InGaAl₂Sb₄ in P4̄2m; DFT (PBE); arithmetic mean of the Voigt and Reuss shear moduli: 26.08 GPa; aggregate Young's modulus Y (VRH): 65.55 GPa; elastic stiffness coefficient c11: 69.86 GPa; elastic stiffness coefficient c12: 32.94 GPa; elastic stiffness coefficient c13: 32.51 GPa
NbTi3O8 in P2/m, +4.5% shear strain between [010] and [001]; DFT (PBE) (remark: doubtful); DOS within ~0.4 eV of E_F: 0.341 states/eV per atom
Ga₂AlAs₃ in Cm; MACE-MPA-0 (machine-learned potential) (remark: without LO-TO splitting); highest phonon wavenumber at q = 0 (without LO–TO splitting): 332 cm-1
ordered In₀.₈₇₅Ga₀.₁₂₅As in Pm, -2.25% biaxial strain in the (001) plane; DFT (PBE); calculated VBM–CBM gap: 0.00 eV
ordered Sc₀.₂₅Al₀.₇₅N in P4̄3m; DFT (PBEsol); theoretical density: 3.323 g/cm³; average nearest-neighbor distance ⟨d_NN⟩: 1.933 Å; a: 4.497 Å; average distance from the Sc site to its 4 nearest neighbors: 2.044 Å
Al2TeSe, sheet; rev-vdW-DF2 (remark: doubtful); VBM depth below vacuum: 5.59 eV
LiNbO₃ in Pnma; HSE06@PBE; calculated VBM–CBM gap: 4.15 eV [measured: LiNbO3 (R3c): optical gap 3.78 eV]
KTlAl₂H₈ in Cmmm; DFT (PBEsol); orientationally averaged effective hole mass (harmonic average): 0.313 mₑ; arithmetic mean of the Voigt and Reuss shear moduli: 22.03 GPa; aggregate Young's modulus Y (VRH): 54.12 GPa; Poisson's ratio (Hill): 0.229; longitudinal sound speed in the polycrystalline material: 4.078 km s⁻¹
Ba₂PdO₃ in Immm; WC; DOS within ~0.2 eV of E_F: 0.158 states/eV per atom
PdAl2 in Fm-3m; DFT (PBE); cell volume per atom: 17.5 Å^3/atom
Nb₃Ta₃PtAl in R3; SCAN (remark: doubtful: it includes the strain energy of another functional's geometry); ΔH_f: -0.40 eV atom⁻¹
MnFeNi₆ in P4/mmm, +2.4% biaxial strain in the (110) plane, other dimensions held; PW91; net magnetic moment μ: 1.25 μ_B/atom
SrIrCd₄ in Pmma, +1.5% biaxial strain in the (001) plane; DFT (PBEsol); cell volume per atom: 23.3 Å^3/atom
Mg₂ZnO₃ in P6̄m2; PET-OMAD-S (machine-learned potential); cell volume per atom: 11.2 Å^3/atom
TaZrC₂ in P4/mmm; DFT (PBE); elastic stiffness coefficient c13: 107.0 GPa; elastic stiffness coefficient c33: 621.6 GPa; elastic stiffness coefficient c44: 179.9 GPa; ħω_p (directional average): 6.248 eV; ω_p (basal plane): 6.142 eV; unscreened plasma frequency along c: 6.454 eV
Li₂TaNbO₆ in R3; PET-OMat-S (machine-learned potential); cell volume per atom: 10.9 Å^3/atom